DFT results

[r2SCAN meta-GGA] molybdenum (Im-3m), substitutional Al-S pair (both on Mo sites), 108-site supercell, r = 3.08 Å, lattice-site spacing 2.73 Å, no neighbours of the host in common: shortest S-Mo distance = 2.41 Å, displacement of S off the lattice site = 0.35 Å